Simulation summary

Crystal, Space group, Case, Method, Remark, Result
ordered Hf0.75Zr0.25O2, #121, "bismuth atom occupying a zirconium lattice site, 1 in 5", vdW-DF-cx, doubtful: it includes the strain energy of another functional's geometry, substitution energy E_sub 8.56 eV
TlHCl2, P21/m, "sheet, 3 layers", rVV10, -, calculated smallest valence-to-conduction band gap at the same k-point 3.246 eV
NbMo6, R-3m, -, r2SCAN, -, unit-cell parameter a 4.487 Å; c 19.23 Å; ρ_calc 9.935 g/cc; mean nearest-neighbour distance 2.722 Å; smallest interatomic separation 2.703 Å
MoV3W3, #2, "(001) face, 12.1 Å film", r2SCAN+SOC, -, calculated band-gap energy 0.00 eV
Sn6AsP2Se6, C2/m, -, LDA, -, density of electronic states g(E) within roughly 0.4 eV on either side of the Fermi level 0.281 states/eV per atom
AgS6V3, #148, "(11-20) face, 5.5 Å film", PBEsol, -, mean nearest-neighbour distance 2.254 Å; geometric slab thickness excluding atomic radii 5.239 Å; smallest interatomic separation 2.191 Å
Ge3N4O3Y2, #113, "(100) face, 3.9 Å film", r2SCAN, -, surface energy 2.01 J m⁻²
Fe2RhTi, -, "film, in (110) orientation,, about 8 Å thick, with Co for the outermost Fe", r2SCAN, doubtful, net spin moment 1.03 μ_B/atom
Co2Fe3Pt4, #12, -, GAM, -, net spin moment 1.62 μ_B/atom
CoFe5Ni4, #123, -, PET-OMat-S (machine-learned potential), -, softest optical mode frequency at q = 0 (negative if unstable) 63.64 1/cm
CuGaTe2, #156, "(11-20) face, 6.4 Å film", LDA, doubtful: it includes the strain energy of another functional's geometry, surface energy 0.40 J m⁻²
RaSb2O6, P-31m, -, PBEsol, -, volume per atom 16.3 Å3/atom